We ran r2SCAN+rVV10 on Cs₂SeS₄ (C2/m, #12) and found that its Cs 5p PDOS per atom integrated over occupied states is 6.0, its band center ε_5p − E_VBM of occupied Cs states is -8.41 eV, its Se 4p PDOS per atom integrated over occupied states is 4.0, its band center ε_4p − E_VBM of occupied Se states is -3.22 eV, its S 3p PDOS per atom integrated over occupied states is 4.5 and its band center ε_3p − E_VBM of occupied S states is -3.05 eV.
We ran r2SCAN+U on SnVSbO6 (P42nm) and found that its hole effective mass m_h* in the (001) plane is 7.2 m_0.
When Ti₂PtGa₂ (P4/mbm, #127) is calculated with r²SCAN, the N(E_F) with SOC is 0.51 per eV per atom.
When Cs2LiBiCl6 (Fm-3m) is calculated with r2SCAN+rVV10 shifted to the HSE06 gap, the direct-transition absorption onset at α = 10 × 10⁴ cm⁻¹ is 4.94 eV, the direct optical absorption coefficient α at λ = 589 nm is 0.00 per μm and the ideal solar cell efficiency η (thickness L = 0.5 μm, direct absorption) is 0.0 %.
We ran r2SCAN+rVV10 on AgReBr6 (R-3) and found that its site-projected magnetic moment of Re is 1.43 μ_B.
When Li3Mn2USe6 (C2/m) is calculated with r2SCAN shifted to the HSE06 gap, the n (E ∥ a, λ = 589 nm) is 2.35, the refractive index along the b axis at 589 nm is 2.41 and the refractive index at 589 nm normal to the ab plane is 2.47.
We ran r²SCAN on MnNi₄Cu (P2₁/m, #11) and found that its E_f is -0.07 eV atom⁻¹.
When skutterudite LaOs₄P₁₂ is calculated with r²SCAN, the E_f is -0.71 eV atom⁻¹.
When Mg₃IrSn₃ (P6₃/mmc, #194) is calculated with r²SCAN, the ħω_p (intraband, unscreened) is 3.72 eV, the smallest eigenvalue of the unscreened plasma frequency tensor is 3.06 eV, the lowest volume plasmon energy E_p is 13.50 eV, the plasmonic figure of merit −ε′/ε″ at 633 nm is 0.41, the α_s (opaque sample) is 34 % and the daylight transmission at 10 nm thickness is 17 %.
When CaLaMg₂ (P4/mmm, #123) is calculated with r²SCAN, the magnitude of the La quadrupole coupling constant is 4.73 MHz, the max. NQR freq. (La) is 1.01 MHz, the V_zz(Mg) is 0.12 ×10²¹ V/m², the Mg-site field-gradient asymmetry parameter is 0.74, the magnitude of the Mg quadrupole coupling constant is 0.559 MHz and the max. NQR freq. (Mg) is 0.154 MHz.
When La₃RhAu (Cmcm, #63) is calculated with r²SCAN, the computed band-gap energy (incl. SOC) is 0.00 eV.
We ran r²SCAN on rubidium (Rb) (I4/mmm, #139) and found that its absorptive part of the interband relative permittivity at 3 eV is 0.10 and its absorptive part of the interband relative permittivity at 5 eV is 0.14.
When Ba₅Ge₂As (I4/mcm, #140) is calculated with r²SCAN, the shear modulus G is 16.7 GPa, the Young's modulus is 41.8 GPa, the Poisson's ratio is 0.25, the volumetric mass density is 5.05 g/cc, the incompressibility K is 27.9 GPa and the universal anisotropy factor A_U is 0.28.
When LaYPd₅Si₂ (P4/mmm, #123) is calculated with r²SCAN, the B_0 is 128 GPa.
When Zr2(PO4)2(SeO4) (Cc) is calculated with r2SCAN shifted to the HSE06 gap, the direct-transition absorption onset at α = 1 × 10⁴ cm⁻¹ is 5.67 eV, the computed absorption edge offset above E_g is 0.24 eV, the direct-transition absorption onset at α = 10 × 10⁴ cm⁻¹ is 6.46 eV, the direct optical absorption coefficient α at λ = 589 nm is 0.00 per μm and the ideal solar cell efficiency η (thickness L = 0.5 μm, direct absorption) is 0.0 %.
When SrNb₅Se₈ (C2/m, #12) is calculated with r²SCAN, the mean Bader charge on strontium atoms is 1.50 e, the mean Bader charge on niobium atoms is 1.31 e and the mean Bader charge on selenium atoms is -1.01 e.
When PdPtAuBi (F4̄3m, #216) is calculated with r²SCAN, the Bi 6s PDOS per atom integrated over occupied states is 1.8, the occupied Bi 6s band centre relative to E_F is -11.14 eV, the Bi 6p PDOS per atom integrated over occupied states is 3.1 and the occupied Bi 6p band centre relative to E_F is -4.43 eV.
When Ho₂Te₄O₁₁ (C2/c, #15) is calculated with r²SCAN, the nearest-neighbour bond length d(Te–O) is 1.84 Å and the nearest-neighbour bond length d(Ho–O) is 2.24 Å.
When cubic sodium tantalate is calculated with r²SCAN, the m_e* (DOS) is 2.1 m_0, the conduction band effective density of states N_c at room temperature is 7.7e+19 cm^-3, the energy of the next conduction band above the lowest one is 0.00 eV, the hole effective mass is 1.9 m_0, the hole density-of-states effective mass is 9.2 m_0 and the valence band effective density of states N_v at room temperature is 7e+20 cm^-3.
When Hf₅MoSi₄ (P4/m, #83) is calculated with r²SCAN, the volume per atom is 17.2 Å³ per atom.
We ran r²SCAN on Mg₅Ga₄Al₄ (I4/m, #87) and found that its shear modulus G is 24.0 GPa, its Young's modulus is 63.9 GPa, its Poisson's ratio is 0.33, its volumetric mass density is 3.47 g/cc, its incompressibility K is 62.1 GPa and its universal anisotropy factor A_U is 0.26.
We ran r²SCAN on NiPd₃P₂ (Ibam, #72) and found that its V_zz(Ni) is -1.69 ×10²¹ V/m², its Ni-site field-gradient asymmetry parameter is 0.48, its magnitude of the Ni quadrupole coupling constant is 6.62 MHz, its max. NQR freq. (Ni) is 3.43 MHz, its V_zz(P) is -3.69 ×10²¹ V/m² and its P-site field-gradient asymmetry parameter is 0.12.
When Y₄GeTe₄ (C2/m, #12) is calculated with HSE06, the computed band gap is 0.17 eV.
We ran r2SCAN+rVV10 shifted to the HSE06 gap on Sn2SiS4 (P21/c) and found that its n_∞ is 2.74, its high-frequency dielectric constant ε_∞ is 7.50, its real refractive index (589 nm) is 3.00, its birefringence in the long-wavelength limit is 0.125, its Δn at 589 nm is 0.174 and its direct-transition absorption onset at α = 1 × 10⁴ cm⁻¹ is 2.77 eV.